DFT results

formula	case	functional	remark	result
gas-phase dissociative electron attachment e⁻ + MoCpBr2 → MoCpBr⁻ + Br	-	ωB97M-V//ωB97X-D3(BJ)	not checked against measurements	0 K thermochemical limit for the reaction 2.28 eV
a free-standing (-111) film of 5 cation layers cut from monoclinic (P21/c) ZrO2	with 1 HCl taken up on each face per 44 Å² cell	r2SCAN+rVV10	the same calculation in HSE06 missed its lab check; sensitive to the arrangement of H; the k-mesh can miss a band edge	IE from the bulk valence band edge (two-face mean) 7.35 eV